First-principles data

With spin-polarised G0W0 from HSE06, we obtain for MnAl2O4 spinel (start: HSE06) an onset of empty d states above EC in HSE06-based G0W0 of 1.71 eV.

Calculations on CrSbO4 [Cmmm] with spin-polarised G0W0 from HSE06 yield an onset of empty d states above EC in HSE06-based G0W0 of 0.02 eV.

Calculations on NiInF3 [Pm-3m] (start: HSE06) with spin-polarised G0W0 from HSE06 yield an onset of empty d states above EC in HSE06-based G0W0 of 0.00 eV.

Calculations on NaLiMnO2 [P-4m2] (start: HSE06) with spin-polarised G0W0 from HSE06 yield an onset of empty d states above EC in HSE06-based G0W0 of 3.20 eV.

Calculations on FeCrO3 [R-3] (start: HSE06) with spin-polarised G0W0 from HSE06 yield an onset of empty d states above EC in HSE06-based G0W0 of 0.00 eV.

Calculations on NaFeF3 [Cmcm] with spin-polarised G0W0 from HSE06 yield an onset of empty d states above EC in HSE06-based G0W0 of 1.36 eV.

Calculations on LiMn2FeF8 [P-1] (start: HSE06) with spin-polarised G0W0 from HSE06 yield an onset of empty d states above EC in HSE06-based G0W0 of 0.00 eV.